DFT results

r²SCAN gives Ba<sub>2</sub>GdSbO<sub>6</sub> double perovskite a G-modulus of 80 GPa and a Young's modulus of 202 GPa.
isotropic Eliashberg theory in r²SCAN gives monoclinic Mo<sub>5</sub>C<sub>2</sub> (C2/c, #15) a superconducting critical temperature T<sub>c</sub> (isotropic Migdal–Eliashberg, r2SCAN) of 9.9 K.
r²SCAN+rVV10 gives fcc Ga a total magnetic moment per atom of 0.0 μ_B/atom.
Experimentally, SiC (6H, P63mc) has a refractive index of 2.655. Experimentally, SiC (hexagonal (synthetic moissanite), P63mc) has a size of the birefringence of 0.043 (single crystal, at 589 nm). r²SCANh, of the electrons alone, at long wavelengths gives hexagonal SiC (P6<sub>3</sub>/mmc, #194) an optical birefringence of 0.122 and a refractive index (RI) of 2.758.